DFT results

| Compound | Case | Theory | Remark | Result |
|---|---|---|---|---|
| non-crystalline Si₃N₄ with 4.3 surface NH₂ and 4.3 surface NH per square nanometer | Hf(NO3)4 adsorbed on a full inhibitor layer of acetylacetone (enol) (bound by Hacac + NH2* → C5H7O2* + NH3; 3.4 per nm²), cell footprint 1.16 nm² | transition-state theory on HSE06-D3(BJ)//r2SCAN+rVV10 | not checked against measurements; one patch of a glass that a learned potential made; the slab has a lower form; with estimated vibrations | Arrhenius E_a for molecular desorption at 250 °C 1.42 eV; log10 of the rate constant for non-dissociative desorption in s⁻¹ at 150 °C 3.6; log10 of the rate constant for non-dissociative desorption in s⁻¹ at 250 °C 6.8; log10 of the rate constant for non-dissociative desorption in s⁻¹ at 350 °C 9.0 |
| bare Mo(110) surface | 3-hexyne adsorbed, cell footprint 1.12 nm² | transition-state theory on r2SCAN+rVV10 | - | Arrhenius E_a for molecular desorption at 250 °C 4.51 eV; log10 of the pre-exponential for desorption of the adsorbed molecule without reaction, in s⁻¹, at 250 °C 18.9; log10 of the rate constant for non-dissociative desorption in s⁻¹ at 150 °C -34.8; log10 of the rate constant for non-dissociative desorption in s⁻¹ at 250 °C -24.5; log10 of the rate constant for non-dissociative desorption in s⁻¹ at 350 °C -17.6; log10 of the rate constant for non-dissociative desorption in s⁻¹ at 450 °C -12.6 |
| bare W(110) surface | TaCl5 adsorbed on a full inhibitor layer of butanethiol (bound by BuSH → C4H9* + S* + ½ H2; 2.7 per nm²), cell footprint 1.48 nm² | transition-state theory on optB88-vdW//r2SCAN+rVV10 | not checked against measurements; it binds more strongly between the inhibitors; rates may be too high at low temperature; with estimated vibrations | Arrhenius E_a for molecular desorption at 400 °C 0.83 eV; log10 of the rate constant for non-dissociative desorption in s⁻¹ at 250 °C 8.6; log10 of the rate constant for non-dissociative desorption in s⁻¹ at 400 °C 10.5; log10 of the rate constant for non-dissociative desorption in s⁻¹ at 550 °C 11.6 |
| a-Al₂O₃ (7.2 OH/nm²) | trimethoxy(phenyl)silane adsorbed, cell footprint 2.22 nm² | transition-state theory on rev-vdW-DF2//r2SCAN+rVV10 | not checked against measurements; one patch of a glass that a learned potential made; the slab has a lower form | Arrhenius E_a for molecular desorption at 250 °C 1.35 eV; log10 of the rate constant for non-dissociative desorption in s⁻¹ at 150 °C 4.8; log10 of the rate constant for non-dissociative desorption in s⁻¹ at 250 °C 7.9; log10 of the rate constant for non-dissociative desorption in s⁻¹ at 350 °C 10.0; log10 of the rate constant for non-dissociative desorption in s⁻¹ at 450 °C 11.5 |
| methylated amorphous SiO2 (a model of SiOCH), with 2.8 Si-CH3 and 1.4 OH per nm² | SiH2I2 adsorbed, 1.45 nm² cell | transition-state theory on r2SCAN+rVV10 | not checked against measurements; one patch of a glass that a learned potential made; the slab may have a lower form | Arrhenius E_a for molecular desorption at 250 °C 0.45 eV; log10 of the pre-exponential for desorption of the adsorbed molecule without reaction, in s⁻¹, at 250 °C 17.0; log10 of the rate constant for non-dissociative desorption in s⁻¹ at 150 °C 11.6; log10 of the rate constant for non-dissociative desorption in s⁻¹ at 250 °C 12.6 |
| clean TiN (100) facet | Mo(C6H6)2 adsorbed on a full inhibitor layer of acetic acid (bound by AcOH → C2H3O2* + ½ H2; 5.6 per nm²), less one molecule per cell,, cell footprint 1.78 nm² | transition-state theory on r2SCAN+rVV10 | not checked against measurements; a structure isn't fully relaxed; with estimated vibrations | Arrhenius E_a for molecular desorption at 250 °C 0.97 eV; log10 of the pre-exponential for desorption of the adsorbed molecule without reaction, in s⁻¹, at 250 °C 16.4; log10 of the rate constant for non-dissociative desorption in s⁻¹ at 150 °C 4.9; log10 of the rate constant for non-dissociative desorption in s⁻¹ at 250 °C 7.1; log10 of the rate constant for non-dissociative desorption in s⁻¹ at 350 °C 8.6 |
| a-HfO₂ (6.7 OH/nm²) | H2O adsorbed on a full inhibitor layer of methoxytrimethylsilane (bound by SiMe3(OMe) + H* → SiC3H9* + CH4O; 2.5 per nm²), cell footprint 1.19 nm² | transition-state theory on optB88-vdW//r2SCAN+rVV10 | r2SCAN+rVV10 missed its lab check on layers' densities and losses; one patch of a glass that a learned potential made | Arrhenius E_a for molecular desorption at 250 °C 0.84 eV; log10 of the rate constant for non-dissociative desorption in s⁻¹ at 150 °C 6.5; log10 of the rate constant for non-dissociative desorption in s⁻¹ at 250 °C 8.4; log10 of the rate constant for non-dissociative desorption in s⁻¹ at 350 °C 9.7; log10 of the rate constant for non-dissociative desorption in s⁻¹ at 450 °C 10.6 |
| bare Ru(0001) surface | (2,4-dimethylpentadienyl)(ethylcyclopentadienyl)ruthenium adsorbed on a full inhibitor layer of acetylacetone (enol) (bound by Hacac → C5H7O2* + ½ H2; 2.5 per nm²), cell footprint 1.57 nm² | transition-state theory on optB88-vdW//r2SCAN+rVV10 | not checked against measurements; with estimated vibrations | Arrhenius E_a for molecular desorption at 250 °C 1.06 eV; log10 of the rate constant for non-dissociative desorption in s⁻¹ at 150 °C 6.3; log10 of the rate constant for non-dissociative desorption in s⁻¹ at 250 °C 8.7; log10 of the rate constant for non-dissociative desorption in s⁻¹ at 350 °C 10.3 |